DFT results

Formula; Case; Functional; Remark; Isotropic ¹¹⁵In hyperfine coupling a [MHz]; Axial ¹¹⁵In hyperfine coupling b (A∥ = a + 2b) [MHz]
bixbyite indium sesquioxide; Mo–F complex (Mo_In–Fᵢ), charge 0, spin 1, on the In site with 6 O at a mean 2.19 Å, about C1 symmetry, nucleus: In with 6 O at 2.13 to 2.22 Å, 3.35 Å from the atom with the most spin; r²SCAN on HSE06 geometries; "rough, as it's sensitive to the k-mesh; the isotropic part lacks core polarization"; 104; 1.10